Simulation summary

When Sr2Ni2GaGe (P4mm) is calculated with PBEsol+SOC, the N(E) within ~0.2 eV of EF is 0.790 states/eV per atom.